wurtzite AlN in P63mc, Zn on Al's site next to Zn on Al's site, charge -1, spin 1/2, about Cs symmetry, nucleus: Al with 4 N at 1.87 to 1.91 Å, 4.36 Å from the atom with the most spin, mean of 2 alike
functional: HSE06
remark: the isotropic part lacks core polarization
smallest-magnitude principal component of A(²⁷Al): -3.04 MHz
intermediate-magnitude principal component of A(²⁷Al): -4.68 MHz
largest-magnitude principal component of A(²⁷Al): -4.88 MHz

cubic NiSi$_{2}$ in #225, Ir diffusion via vacancies, occupying the Ni lattice site, associated with a missing Ni atom
functional: optB86b-vdW on r2SCAN geometries
remark: the same calculation in r2SCAN missed its lab check; an upper bound
E$_{a}$ for diffusion at constant c$_{v}$: 4.04 eV